* S1 Se1 Zn2 in No. 115, (001) plane strained biaxially by +3%: PET-OMat-S (machine-learned potential) strain-induced change in total energy 9.635 meV per atom, average in-plane normal stress (+ tensile, − compressive) 2.257 GPa
* TaNbSi2C4 in P3m1, P3m1 order with 10% unlike pairs: LDA (remark: doubtful: it includes the strain energy of another functional's geometry) formation enthalpy 0.0 eV/atom
* F6 K1 Rb1 Zn2 in No. 123: HSE06@PBE calculated Eg^dir 7.666 eV
* Ag5 Al1 Sc2 in No. 166, -1% uniaxial deformation along [11-20]: PBE density of states N(E) averaged over approximately EF ± 0.2 eV 0.609 states/eV per atom, strain-induced change in total energy 0.283 meV per atom, stress along the uniaxial loading direction (positive for tension) -0.463 GPa
* Ag2 Au1 In3 Sn2 in No. 6: SevenNet-l3i5 (machine-learned potential) (remark: without LO-TO splitting) highest optical phonon frequency at Γ 136 1/cm
* Ge1 O8 Sn3 in No. 10: PET-MAD-S 1.6 (machine-learned potential) mean atomic volume 11 Å3/atom
* As2 Ba1 Mn2 O8 in No. 148: PBE+U largest single-site spin moment (m_max) 4.600 μ_B
* BaSrHf2O6 in P4/mmm, +1.5% biaxial strain in the (001) plane, other dimensions held: PBE calculated Eg 3.7 eV
* O4 Ru1 Ti1 in No. 113, (100) plane strained biaxially by -0.5%: LDA mean atomic volume 10 Å3/atom
* Bi2 Br1 Eu1 O4 in No. 123: PBE magnetic moment 0.8 μ_B/atom
* Sc₂O₃ (scandium oxide) in No. 132: revTPSS (remark: doubtful: it includes the strain energy of another functional's geometry) formation enthalpy -3.1 eV/atom; vs expt.: Sc2O3 (cubic, Ia-3): formation enthalpy -1909 kJ/mol
* Ge₃N₄ (germanium nitride) in No. 220: PBEsol calculated Eg 1.9 eV
* Co1 Cu1 in No. 10: MACE-MPA-0 (machine-learned potential) formation enthalpy 0.1 eV/atom
* BaHf2W2S6 in P4/mmm: PET-OMAD-S (machine-learned potential) (remark: without LO-TO splitting) highest optical phonon frequency at Γ 395 1/cm
* WTe₂ (tungsten ditelluride), free-standing 2D crystal: PBE (remark: without LO-TO splitting) highest optical phonon frequency at Γ 240 1/cm
* Cd1 Mg1 O3 Zn1 in No. 8: LDA hole conductivity effective mass (directional harmonic mean) 0.452 mₑ
* Bi1 O2 Y2 in No. 139, (001) plane strained biaxially by -0.75%: LDA (remark: without LO-TO splitting) highest optical phonon frequency at Γ 570 1/cm
* Ag2 O4 Pb1 Pd1 in No. 119, at a pressure of 3 GPa: PBE mean atomic volume 14 Å3/atom
* Ag5CuSn2 in Pmm2: PBE formation enthalpy 0.0 eV/atom
* PtTe₂ (platinum ditelluride), free-standing 2D crystal: PBEsol a-axis lattice constant 3.967 Å, ⟨dNN⟩ 2.673 Å, thickness between the outermost atoms 2.756 Å, shortest Pt nearest-neighbour distance 2.673 Å, d_max from Pt to its first coordination shell 2.673 Å
* Pt2GeSi in P4/mmm: r²SCAN density of states N(E) averaged over approximately EF ± 0.2 eV 0.437 states/eV per atom, average vF 6.907 10⁵ m/s
* Ag1 Cd3 Co1 Pt3 in No. 99: r²SCAN magnetic moment 0.3 μ_B/atom
* Zr4SSe7 in C2: LDA mean atomic volume 29 Å3/atom
* Al1 Cu1 Ni1 in No. 216: LDA formation enthalpy 0.0 eV/atom
* Co1 Cu6 Pt1 in No. 187: PET-OMat-S (machine-learned potential) frequency of the lowest Γ-point optical mode (negative values denote imaginary frequencies) 91.14 1/cm
* La2O2Se in P-3m1, -0.5% biaxial strain in the (10-10) plane: PET-OMAD-S (machine-learned potential) strain-induced change in total energy 0.494 meV per atom, average in-plane normal stress (+ tensile, − compressive) -0.738 GPa
* Al1 Br2 Cl2 Cu1 in No. 8, +2% uniaxial deformation along [010]: PBE+D3(BJ) a-axis lattice constant 12.02 Å, cell length b 3.648 Å, c-axis lattice parameter 6.516 Å, mass density 3.789 g/cm3, ⟨dNN⟩ 2.385 Å, shortest Cl nearest-neighbour distance 2.250 Å
* Co1 Ga1 W2 in No. 225: PW91 density of states N(E) averaged over approximately EF ± 0.2 eV 0.921 states/eV per atom, average vF 3.435 10⁵ m/s, spin polarization near EF -46.62 %, largest single-site spin moment (m_max) 1.132 μ_B
* Ge5C3 in P-43m: GFN1-xTB (tight binding) (remark: without LO-TO splitting) highest optical phonon frequency at Γ 513 1/cm
* LaNi2P2 in I4/mmm, -1% uniaxial strain along [110]: PET-MAD-S 1.6 (machine-learned potential) (remark: doubtful: it relaxed to a cell whose proportions differ from the given one's by over 8%) strain-induced change in total energy 0.751 meV per atom, stress along the uniaxial loading direction (positive for tension) -1.480 GPa
* Fe3Co2Ni7 in Pmmm, -3% biaxial strain in the (001) plane: MACE-MPA-0 (machine-learned potential) strain-induced change in total energy 19.34 meV per atom, average in-plane normal stress (+ tensile, − compressive) -9.997 GPa
* Pb1 S5 Sn4 in No. 139, (001) plane strained biaxially by -1.5%: PET-OMAD-S (machine-learned potential) strain-induced change in total energy 5.723 meV per atom, average in-plane normal stress (+ tensile, − compressive) -2.639 GPa